First-principles data

With PET-OMat-S (machine-learned potential), we obtain for Nb₃ZnIn₂ [#123] a V/N of 18.6 Å3/atom. With HSE06, we obtain for the S(P) defect (next to 1 Al and 3 In) in InAl₃P₂As₂ [#156] (1 out of 18) a calculated largest Eg near the Fermi energy of 2.000 eV and a maximum local spin moment of 0.054 Bohr magnetons.